Calculated properties

## hydroxylated m-HfO2(-111) with terminal and bridging OH coverages of 2.3 and 2.3 nm⁻², Hf atom (bonded to O and 11 C, and to O of the surface) of intact adsorbed Hf(MeCp)2Me(OMe), coverage 0.76 per nm²
PBEsol ΔSCF on r²SCAN+rVV10 geometries results
remark: its lab check passed, but had no case like this; its calibration, in a metal, may not carry over; less sure for a transition metal in a compound
Hf 4f7/2 core-electron binding energy (CEBE) from the adsorbate-free substrate's vacuum level on a scale anchored to one measured line: 20.79 eV